Compound  Case  Theory  Remark  Standard Gibbs energy difference (products − reactants) at 25 °C [kJ mol⁻¹]
reaction [ZrF2(OH)3(H2O)]⁻ (octahedral, singlet) → [ZrF2(OH)3]⁻ (trigonal bipyramidal, singlet) in water  H₂O(l) used to balance the equation  LC-ωPBE-D3(BJ)/SMD//B3LYP-D4 with no outer waters  not checked against measurements  0.7
aqueous conversion of [MnCl3(H2O)2]⁻ (trigonal bipyramidal, sextet) to [MnCl3(H2O)]⁻ (tetrahedral, sextet)  H₂O(l) used to balance the equation  r2SCAN-D4/SMD//B3LYP-D4 with no outer waters  not checked against measurements  -4.6
aqueous conversion of [Ti(SO4)2(H2O)4] (pentagonal bipyramidal, singlet, ligand bound by 3 sulfuryl O) to [Ti(SO4)2(H2O)4] (octahedral, singlet, ligand bound by 2 sulfuryl O)  ligand, in any protonation state: sulfate  r2SCAN-D4/SMD//B3LYP-D4 with no outer waters  not checked against measurements  -1.9
aqueous conversion of [Fe(C2H8N2)(OH)(H2O)3]²⁺ (octahedral, sextet, ligand bound by 2 amine N) to [Fe(C2H9N2)(OH)2(H2O)3]²⁺ (octahedral, sextet, ligand bound by 1 amine N, protonated at amine N)  balanced by liquid water; ligand, in any protonation state: ethylenediamine  PBE0-D3(BJ)/SMD//B3LYP-D4 with no outer waters  not checked against measurements  18.8